Calculated properties

| compound | case | theory | remark | result |
|---|---|---|---|---|
| amorphous SiO2 with 4.1 OH/nm² | reaction O-[C3H9Si]* + Ta(NtBu)(NMe2)3 → O-Ta(NtBu)(NMe2)2* + [C3H9Si]NMe2 (Ta(NtBu)(NMe2)3 = (tert-butylimido)tris(dimethylamido)tantalum) at a full inhibitor layer of (dimethylamino)trimethylsilane (bound by SiMe3(NMe2) + H* → SiC3H9* + C2H7N; 2.8 per nm²), less one molecule per cell,, A = 1.45 nm², P = 10 Pa | transition-state theory on optB88-vdW//r2SCAN+rVV10 | not checked against measurements; from a constrained structure, not a true saddle; one patch of a glass that a learned potential made; the slab has a lower form; the true top may be higher; with estimated vibrations | base-10 logarithm of the per-site net rate in s⁻¹ at 150 °C, assuming no competing reactions -14.0; base-10 logarithm of the per-site net rate in s⁻¹ at 250 °C, assuming no competing reactions -12.1; base-10 logarithm of the per-site net rate in s⁻¹ at 350 °C, assuming no competing reactions -10.7 |
| bare Ge(100), with buckled dimers (p(2×2)) | reaction Ge2H6 → GeH2(GeH3)* + H*, 1.28 nm² cell, gas at 10 Pa | transition-state theory on optB88-vdW//r2SCAN+rVV10 | r2SCAN+rVV10 missed its lab check on sticking probabilities; a lower path may exist; the product can fall back, so it assumes a further step that takes 1 s | base-10 logarithm of the per-site net rate in s⁻¹ at 150 °C, assuming no competing reactions 0.8; base-10 logarithm of the per-site net rate in s⁻¹ at 250 °C, assuming no competing reactions 0.3; base-10 logarithm of the per-site net rate in s⁻¹ at 350 °C, assuming no competing reactions -1.5; base-10 logarithm of the per-site net rate in s⁻¹ at 450 °C, assuming no competing reactions -3.0 |
| amorphous HfO2 with 6.7 OH/nm² | reaction O-H* + LaCp3 → O-La(C5H5)2* + CpH (LaCp3 = tris(cyclopentadienyl)lanthanum) at a full inhibitor layer of butanethiol (bound by BuSH + OH* → C4H9S* + H2O; 3.3 per nm²), less one molecule per cell,, A = 1.19 nm², P = 10 Pa | transition-state theory on rev-vdW-DF2//r2SCAN+rVV10 | not checked against measurements; one patch of a glass that a learned potential made; with estimated vibrations | base-10 logarithm of the per-site net rate in s⁻¹ at 150 °C, assuming no competing reactions 4.0; base-10 logarithm of the per-site net rate in s⁻¹ at 250 °C, assuming no competing reactions 3.5; base-10 logarithm of the per-site net rate in s⁻¹ at 350 °C, assuming no competing reactions 2.7 |
| bare Cu(111) | reaction [C4H9S]* + SiH2(NEt2)2 → NEt2* + [C4H9S]SiH2(NEt2) (SiH2(NEt2)2 = bis(diethylamino)silane) at a full inhibitor layer of butanethiol (bound by BuSH → C4H9S* + ½ H2; 6.1 per nm²), 1.48 nm² cell, gas at 10 Pa | transition-state theory on rev-vdW-DF2//r2SCAN+rVV10 | not checked against measurements; a surface atom is drawn up, over an unknown barrier; from a constrained structure, not a true saddle; the final products' energy is unknown; with estimated vibrations | base-10 logarithm of the per-site net rate in s⁻¹ at 150 °C, assuming no competing reactions -36.1; base-10 logarithm of the per-site net rate in s⁻¹ at 250 °C, assuming no competing reactions -29.7; base-10 logarithm of the per-site net rate in s⁻¹ at 350 °C, assuming no competing reactions -25.3 |
| Si(110):H with one Si–H bond per top-layer atom | reaction Si-H* + Ru(tmm)(CO)3 → Si-Ru(CO)3(tmm·H)* (Ru(tmm)(CO)3 = tricarbonyl(trimethylenemethane)ruthenium), A = 1.25 nm², P = 10 Pa | transition-state theory on ωB97M-V//r2SCAN+rVV10 | r2SCAN+rVV10 missed its lab check on sticking probabilities; from a constrained structure, not a true saddle; the product can fall back, so it assumes a further step that takes 1 s; with estimated vibrations | base-10 logarithm of the per-site net rate in s⁻¹ at 150 °C, assuming no competing reactions -19.3; base-10 logarithm of the per-site net rate in s⁻¹ at 250 °C, assuming no competing reactions -15.6; base-10 logarithm of the per-site net rate in s⁻¹ at 350 °C, assuming no competing reactions -14.3; base-10 logarithm of the per-site net rate in s⁻¹ at 450 °C, assuming no competing reactions -14.0 |
| OH-functionalized 4H-SiC(0001) with one group on each top-layer Si atom | reaction O-H* + Ru(PhEt)(Et-chd) → O-Ru(PhEt)(Et-chd·H)* (Ru(PhEt)(Et-chd) = (1-ethyl-1,4-cyclohexadiene)(ethylbenzene)ruthenium), A = 0.98 nm², P = 10 Pa | transition-state theory on r2SCAN+rVV10 | this method missed its lab check on sticking probabilities; a lower path may exist; crowded by its periodic images; on the hexagonally stacked one of this polytype's two terraces; the product can fall back, so it assumes a further step that takes 1 s | base-10 logarithm of the per-site net rate in s⁻¹ at 150 °C, assuming no competing reactions -21.1; base-10 logarithm of the per-site net rate in s⁻¹ at 250 °C, assuming no competing reactions -20.0; base-10 logarithm of the per-site net rate in s⁻¹ at 350 °C, assuming no competing reactions -19.2; base-10 logarithm of the per-site net rate in s⁻¹ at 450 °C, assuming no competing reactions -18.6 |
| amorphous Ta2O5 with 4.7 OH per nm² after the reaction O-H* + Mo(PhEt)2 → O-Mo(PhEt)(PhEt·H)* | reaction Mo(PhEt)(PhEt·H)* + H2 → MoH(PhEt)* + PhEt·H2, A = 1.27 nm², P = 10 Pa | transition-state theory on rev-vdW-DF2//r2SCAN+rVV10 | not checked against measurements; a lower path may exist; a structure isn't fully relaxed; includes a rearrangement of the surface; one patch of a glass that a learned potential made; the precursor's own reaction is doubtful; the reference surface isn't in its lowest form; the saddle may be that of another motion; the slab has a lower form; the surface rearranged as it relaxed | base-10 logarithm of the per-site net rate in s⁻¹ at 150 °C, assuming no competing reactions -4.1; base-10 logarithm of the per-site net rate in s⁻¹ at 250 °C, assuming no competing reactions -2.3; base-10 logarithm of the per-site net rate in s⁻¹ at 350 °C, assuming no competing reactions -1.1; base-10 logarithm of the per-site net rate in s⁻¹ at 450 °C, assuming no competing reactions -0.1 |
| bare TiN(100) | reaction Ru(EtCp)(NC4H4) → C11H12NRu* + H* (by C-H scission, on the surface's metal atoms; Ru(EtCp)(NC4H4) = (ethylcyclopentadienyl)(pyrrolyl)ruthenium) at a full inhibitor layer of butanethiol (bound by BuSH → C4H9S* + ½ H2; 5.6 per nm²), 1.78 nm² cell, gas at 10 Pa | transition-state theory on rev-vdW-DF2//r2SCAN+rVV10 | not checked against measurements; a structure isn't fully relaxed; from a constrained structure, not a true saddle; its electronic state is in doubt; the final products' energy is unknown; the inhibitors move aside, over an unknown barrier; the reference layer relaxed to a lower form; with estimated vibrations | base-10 logarithm of the per-site net rate in s⁻¹ at 150 °C, assuming no competing reactions -72.3; base-10 logarithm of the per-site net rate in s⁻¹ at 250 °C, assuming no competing reactions -58.7; base-10 logarithm of the per-site net rate in s⁻¹ at 350 °C, assuming no competing reactions -49.4 |
| clean (0001) surface of ruthenium | reaction Ru(tmm)(CO)3 → C7H5O3Ru* + H* (by C-H scission; Ru(tmm)(CO)3 = tricarbonyl(trimethylenemethane)ruthenium) at a full inhibitor layer of butyltrihydroxysilane (bound by Si(nBu)(OH)3 → SiC4H11O3* + ½ H2; 5.1 per nm²), less one molecule per cell,, A = 1.57 nm², P = 10 Pa | transition-state theory on optB88-vdW//r2SCAN+rVV10 | not checked against measurements; an unconfirmed saddle; assumes that the H is carried off; the reference layer relaxed to a lower form; with estimated vibrations | base-10 logarithm of the per-site net rate in s⁻¹ at 150 °C, assuming no competing reactions -12.3; base-10 logarithm of the per-site net rate in s⁻¹ at 250 °C, assuming no competing reactions -10.2; base-10 logarithm of the per-site net rate in s⁻¹ at 350 °C, assuming no competing reactions -8.7 |
| clean (110) surface of molybdenum | reaction Mo(CO)6 → Mo(CO)5* + CO* at a full inhibitor layer of butyltrihydroxysilane (bound by Si(nBu)(OH)3 → SiC4H11O3* + ½ H2; 5.2 per nm²), less one molecule per cell,, A = 1.54 nm², P = 10 Pa | transition-state theory on rev-vdW-DF2//r2SCAN+rVV10 | not checked against measurements; from a constrained structure, not a true saddle; the final products' energy is unknown; the reference layer relaxed to a lower form; with estimated vibrations | base-10 logarithm of the per-site net rate in s⁻¹ at 150 °C, assuming no competing reactions -53.0; base-10 logarithm of the per-site net rate in s⁻¹ at 250 °C, assuming no competing reactions -43.5; base-10 logarithm of the per-site net rate in s⁻¹ at 350 °C, assuming no competing reactions -37.1 |
| wz-CoO(0001) with 5.7 bridging OH nm⁻², as a model of the native oxide on cobalt | reaction Ru(tmm)(CO)3 → C7H5O3Ru* + H* (by C-H scission, and then H2O leaves to the gas; Ru(tmm)(CO)3 = tricarbonyl(trimethylenemethane)ruthenium) at a full inhibitor layer of butanethiol (bound by BuSH + OH* → C4H9S* + H2O; 5.7 per nm²), less one molecule per cell,, A = 1.40 nm², P = 10 Pa | transition-state theory on HSE06-D3(BJ)//r2SCAN+rVV10 | not checked against measurements; from a constrained structure, not a true saddle; the highest top is that of the by-product's leaving; the true top may be higher; with estimated vibrations | base-10 logarithm of the per-site net rate in s⁻¹ at 150 °C, assuming no competing reactions -39.2; base-10 logarithm of the per-site net rate in s⁻¹ at 250 °C, assuming no competing reactions -31.8; base-10 logarithm of the per-site net rate in s⁻¹ at 350 °C, assuming no competing reactions -26.8 |
| native oxide of tungsten, modeled as amorphous WO3 with 4.1 OH per nm² | reaction O-H* + MoO2Cl2 → O-MoO2Cl* + HCl at a full inhibitor layer of trimethoxy(propyl)silane (bound by Si(nPr)(OMe)3 + H* → SiC5H13O2* + CH4O; 2.0 per nm²), less one molecule per cell,, A = 1.46 nm², P = 10 Pa | transition-state theory on r2SCAN+rVV10 | not checked against measurements; from a constrained structure, not a true saddle; one patch of a glass that a learned potential made; the separated products may be too high; with estimated vibrations | base-10 logarithm of the per-site net rate in s⁻¹ at 250 °C, assuming no competing reactions 3.4; base-10 logarithm of the per-site net rate in s⁻¹ at 400 °C, assuming no competing reactions 2.6; base-10 logarithm of the per-site net rate in s⁻¹ at 550 °C, assuming no competing reactions 2.1 |